Task: estimate the PBEsol result for Cr7Se8 (No. 12).
Answer: computed band gap 0.00 eV

Q: What does HSE06 give for Nb ((110) in-plane biaxial strain of +0.8%)?
A: The computed band gap is 0.00 eV.
In experiments on unstrained Nb (Im-3m), the band gap is 0 eV (a metal, no gap).

Q: What does Stillinger-Weber (force field) give for Cd4HgSTe4 (No. 160) (remark: without LO-TO splitting)?
A: The highest zone-center phonon frequency is 331 cm-1.

Task: estimate the r²SCAN+D3(BJ) result for PbIBr2 (No. 12).
Answer: mean electron effective mass 1.01 m_e

Q: What does HSE06 give for Cd3ZnS3Se (P4/mmm)?
A: The computed band gap is 0.00 eV.

Q: What does SCAN0 give for C18H4Br4N4S4 (No. 2)?
A: The computed band gap is 2.89 eV.

Task: estimate the PET-OMAD-S+D3(BJ) (machine-learned potential) result for Ba4SbTe2Br (No. 139).
Answer: lowest optical phonon at the zone centre (negative if imaginary) 38.08 cm⁻¹

Q: What does r2SCAN give for Zr2V2Si3 (No. 12)?
A: The formation energy is -0.54 eV/atom.

Task: estimate the non-SCC DFTB+LJ (tight binding) result for C10H8N2 (No. 14) (external pressure of 3 GPa).
Answer: computed band gap 3.93 eV

Q: What does PBEsol+DMFT give for V2Fe3Ni4 (No. 12)?
A: The largest lasting moment of a d shell in the paramagnet is 1.135 μB, the largest instantaneous moment of a d shell is 2.047 μB and the mass enhancement of the quasiparticles is 2.025.

Q: What does PET-OMat-S (machine-learned potential) give for CuMn3Ag2 (No. 6) (remark: doubtful)?
A: The formation energy is 0.30 eV/atom.

Task: estimate the PBEsol result for IrSbP (No. 14).
Answer: lowest optical phonon at the zone centre (negative if imaginary) 97.44 cm⁻¹

Q: What does GW (G0W0@HSE06) give for ilmenite LiNbO3?
A: The computed smallest direct gap is 6.426 eV.
Measurements on LiNbO3 (R3c) find a smallest direct gap of 3.8 eV (single crystal, optical absorption).

Task: estimate the MACE-MPA-0 (machine-learned potential) result for Cd5ZnS3Se3 (No. 156) ((10-10) in-plane biaxial strain of -2.25%).
Answer: energy relative to the unstrained cell 5.726 meV/atom and mean in-plane stress, positive in tension -1.492 GPa

Task: estimate the PET-OMat-S+D3(BJ) (machine-learned potential) result for GeCl2Br2 (C2/c).
Answer: volume 32.5 Å³/atom

Q: What does PBEsol give for RbPrSe2 (R-3m) (at 2 GPa)?
A: The mean Fermi velocity is 0.449 10⁵ m/s, the spin polarisation near the Fermi level is 100 % and the largest spin moment on one atom is 1.924 μB.

Q: What does PBEsol give for ordered In0.4Ga0.6P (No. 44)?
A: The longitudinal speed of sound in a polycrystal is 5.464 km/s, the transverse speed of sound in a polycrystal is 3.099 km/s and the elastic Debye temperature is 365.6 K.

Q: What does PET-OMAD-S+D3(BJ) (machine-learned potential) give for Na5AuCl4 (C2/m)?
A: The shear modulus (Hill average) is 14.67 GPa, the Young's modulus (Hill average) is 37.23 GPa, the Poisson's ratio (Hill average) is 0.269, the longitudinal speed of sound in a polycrystal is 3.646 km/s, the transverse speed of sound in a polycrystal is 2.050 km/s and the elastic Debye temperature is 243.9 K.

Q: What does PBEsol give for CrPt12Zn3 (P4/mmm) (-0.5% biaxial strain in the (001) plane)?
A: The net magnetic moment is 0.12 μB/atom.

Q: What does HSE06 give for Ag2HgSiSSe3 (No. 8)?
A: The volume is 25.1 Å³/atom.

Task: estimate the PET-OMat-S (machine-learned potential) result for Sc3CoAg2 (P4/mmm).
Answer: lowest optical phonon at the zone centre (negative if imaginary) 71.49 cm⁻¹

Q: What does PBEsol+DMFT give for VZrCN (No. 99)?
A: The largest lasting moment of a d shell in the paramagnet is 0.958 μB, the largest instantaneous moment of a d shell is 1.941 μB and the mass enhancement of the quasiparticles is 1.876.

Task: estimate the AK13 result for ZrSn2S3Se3 (No. 8) (remark: doubtful).
Answer: hole mass (harmonic mean over directions) 0.475 m_e

Q: What does HSE06 give for TlIrS2 (No. 194)?
A: The bulk modulus is 78 GPa.

Q: What does r2SCAN give for K2CdSiS4 (No. 121)?
A: The mean electron effective mass is 0.30 m_e.

Task: estimate the PBEsol result for Mn4Ni5 (No. 139) (remark: not the ground state).
Answer: formation energy 0.04 eV/atom

Task: estimate the PBEsol result for HfTiZr2Ta4Ge4 (P4mm) (-1% uniaxial strain along [100]).
Answer: volume 17.8 Å³/atom

Q: What does PET-OMat-S (machine-learned potential) give for Nb3Sn2 (No. 127)?
A: The formation energy is 0.06 eV/atom.

Task: estimate the EV93 result for Ru3Ni2Cu (No. 99) ((001) in-plane biaxial strain of -0.75%).
Answer: density of states within about 0.2 eV of the Fermi level 1.256 states/eV per atom

Task: estimate the r2SCAN result for In5AlN3As3 (No. 156) (cell parameters taken from In5AlN3P3).
Answer: density of states within about 0.4 eV of the Fermi level 0.069 states/eV per atom

Task: estimate the PET-MAD-S 1.6 (machine-learned potential) result for FrAg2CuS2 (No. 12) (remark: doubtful: it relaxed to a cell whose proportions differ from the given one's by over 8%).
Answer: formation energy -0.53 eV/atom

Q: What does r2SCAN give for Mg2CdZnTe4 (No. 121) ((001) in-plane biaxial strain of +2%)?
A: The volume is 33.2 Å³/atom.